Calculated properties

Q: What does r2SCAN+rVV10 give for the reaction Al-O + H2S → Al-SH + H-O of one molecule with one Al-O bond in non-crystalline Al<sub>2</sub>O<sub>3</sub> (at one 1.88 Å bond picked for a low transition state and for a low product, with the attacked Al bonded to 5 O, and the leaving O to 3 Al at angles of 94° and 131° to the bond) (remark: this method missed its lab check on reaction energies; a learned potential made the glass; other bonds change too; the search is unsure in glasses with a metal; the attacked bond doesn't fully break)?
A: The ΔG<sub>r</sub> (T = 25 °C, p<sub>i</sub> = 1 bar for every gas) is 0.75 eV, the ΔG<sub>r</sub> (T = 400 °C, p<sub>i</sub> = 1 bar for every gas) is 1.41 eV and the ΔG<sub>r</sub> (T = 900 °C, p<sub>i</sub> = 1 bar for every gas) is 2.25 eV.

Task: estimate the TASK result for V_O near the a-SiO<sub>2</sub>/a-InGaZnO<sub>4</sub> interface (1.2 Å into the amorphous InGaZnO4 from interface 2) (remark: one site in one model; a metastable level in HSE06; the glass itself may hold the carrier; an unsure charge correction; the same calculation in HSE06 missed its lab check).
Answer: 0/-1 trap level above the valence band edge of amorphous InGaZnO<sub>4</sub> 2.33 eV and -1/-2 trap level above the valence band edge of amorphous InGaZnO<sub>4</sub> 1.77 eV

Q: What does r²SCAN give for interstitial B at the metastable form of the coincidence interface of Si-terminated NiSi2(111) with O-terminated α-quartz SiO2(0001) (one solute atom per 0.88 nm², matched at 7:4 surface cells, rotated by 19.1°, SiO2 strained by 2.4% and 2.4%) (remark: not checked against measurements; an idealized interface, with no sites tried inside the SiO2; the partner has distorted; the clean interface may be only metastable; the conductor would break within itself first; the fracture surfaces are metastable; the bare oxygen-rich face may have a lower form)?
A: The bulk-to-free-surface segregation energy of an interstitial solute, bulk NiSi<sub>2</sub> to NiSi<sub>2</sub> fracture surface (negative ⇒ segregation favoured) is -3.61 eV.

Q: What does r²SCAN give for an extra Zn atom in amorphous SiO2 of low density (charge +1, Fermi level at mid-gap, mean over cells' lowest sites) (remark: not checked against measurements; the glass is a bond-switching model)?
A: The solution energy referenced to bulk Zn is 2.32 eV and the incorporation energy relative to an isolated Zn atom is 0.84 eV.

Task: estimate the r2SCAN+rVV10 result for the reaction MoCl5 → MoCl4* + Cl* on Ru(0001), with a full layer of H in fcc hollows (1.01 nm² cell) (remark: not checked against measurements).
Answer: reaction energy from the separated reactants to the adsorbed products, with the surface annealed -1.15 eV

Q: What does ωB97M-V//r2SCAN+rVV10 give for the reaction O-Si(nPr)(OMe)2* + H → O-Si(nPr)(OMe)* + MeOH (ligand's removal by a hydrogen atom; following O-H* + Si(nPr)(OMe)3 → O-Si(nPr)(OMe)2* + MeOH; the grafted Si is bonded to one O of the surface) on hydroxylated (101) surface of α-cristobalite SiO<sub>2</sub>, 4.9 OH nm⁻², all single silanols (1.63 nm² cell) (remark: not checked against measurements)?
A: The adsorption energy before reaction (negative if bound) is 0.03 eV, the reaction energy from separated reactants to separated products is 1.04 eV, the reaction energy ΔE, separated reactants → adsorbed products (before desorption) is 0.68 eV and the desorption energy of the gas-phase product is 0.36 eV.

Task: estimate the GGA-PBEsol result for Lu/Nb co-substituted Pca2₁ ZrO<sub>2</sub> (Lu on 12.5% of cation sites, Nb on 12.5% of cation sites) (stress-free, one quasi-random Zr24Lu4Nb4O64 cell, single domain, axis 1 the long one and 3 along the polarization as counted from fluorite) (remark: not checked against measurements).
Answer: C11 332 GPa, C22 357 GPa, C33 345 GPa, C23 119 GPa, C13 99 GPa and C12 129 GPa

Task: estimate the ωB97M-V/C-PCM//B3LYP-D4 result for the aqueous cleavage of the Si-C bond of Si(CH3)2(OH)-CH3 (a cluster model of a low-k organosilicate) by HF2⁻ (3 further explicit waters, etchant at 1 mol/L, direct path with no adduct) (remark: this method missed its lab check).
Answer: reactant-complex free energy at 25 °C, referenced to the free reactants 24.3 kJ/mol, Gibbs energy of the transition state relative to the separated reactants (Si-F forms, Si-C breaks and H transfer, 25 °C) 168.7 kJ/mol and ΔG of the product complex vs. separated reactants (25 °C) -83.1 kJ/mol

Task: estimate the r²SCAN result for substitutional Al on the Cu sublattice paired with a single Cu vacancy in CuAl<sub>2</sub> (space group I4/mcm, #140) (remark: this method missed its lab check on diffusion in compounds).
Answer: activation energy for migration within the ab plane 1.55 eV, activation energy for diffusion in the basal plane (formation + migration), stoichiometric crystal at 300 °C 3.00 eV, migration energy E<sub>m</sub> (∥ c) 0.94 eV and c-axis diffusion activation energy Q, E<sub>f</sub> + E<sub>m</sub>, stoichiometric composition at 300 °C 2.40 eV

Task: estimate the r2SCAN on HSE06 geometries result for a carbon–silicon divacancy (VC–VSi) in 3C-SiC (3C polytype, charge +1, spin 3/2, about C3v symmetry, nucleus: C with 4 Si at 1.88 to 1.89 Å, 2.92 Å from the atom with the most spin, mean of 6 alike) (remark: a state with opposed spins is lower; not HSE06's ground state; in a test radical the isotropic part was over 25% off the all-electron value).
Answer: isotropic ¹³C hyperfine coupling constant 6.75 MHz and axial component b of the carbon-13 hyperfine tensor (A∥ = a + 2b) 1.68 MHz

Task: estimate the r2SCAN+rVV10 result for (111)-oriented bixbyite-phase Y<sub>2</sub>O<sub>3</sub> with HCl adsorbed on its previously bare surface at an areal density of 1.5 nm⁻² (1.94 nm² cell) (remark: from a provisional projection).
Answer: average H–O ICOHP of added H bonded to 1 O -9.36 eV and mean hydrogen–oxygen bond order (ICOBI) for added hydrogen bound to 1 O 0.82

Q: What does PBE0-D3(BJ) give for gaseous BH2(NEt2)?
A: The interatomic distance between the central boron atom and the hydrogen atom of the ligand is 1.198 Å, the interatomic distance between the central boron atom and the nitrogen atom of the ligand is 1.384 Å, the IAO partial charge of the central B atom is -0.05 e and the Bader partial charge on the B centre is 1.97 e.

Task: estimate the r2SCAN+rVV10 result for trisilylamine adsorbed on TiN(111), with a full layer of NH in the places of the next N (coverage 1.08 per nm², intact) (remark: not checked against measurements; an idealized termination).
Answer: adsorption energy, negative when adsorption is favourable -0.52 eV

Q: What does PBE0-D3(BJ)/SMD//B3LYP-D4 give for the aqueous cleavage of the Ge-O bond of GeF3-OSiH3 (a cluster model of SiGe's oxide) by H2O2 (keeping its O-O bond) (3 further explicit waters, etchant at 1 mol/L, associative path) (remark: this method missed its lab check; in ωB97M-V/SMD it lies below a neighboring minimum, so is no barrier from that side)?
A: The G(TS3, H transfer) − G(isolated reactants) at 25 °C is -10.4 kJ/mol.

Q: What does r2SCAN+rVV10 give for one Ar atom in SiO<sub>2</sub> (amorphous, Si:OH = 6:1, model formula Si<sub>36</sub>O<sub>75</sub>H<sub>6</sub>) (at one cell's bottleneck, in a ring of 7 Si and 7 O atoms, centred 2.17 Å from the nearest atom of the undisturbed glass, closest contact Ar to O 2.69 Å, at the transition state) (remark: the glass is a bond-switching model)?
A: The rigid-host harmonic ω<sub>max</sub> of the guest is 240 cm⁻¹ and the 2nd highest harmonic eigenfrequency of the guest with the glass immobilised is 130 cm⁻¹.

Q: What does ωB97M-V//ωB97X-D3(BJ) give for gaseous AlH(tBu)⁻ (anion of: (tert-butyl)hydridoaluminium)?
A: The 2S+1 (ground state) is 1.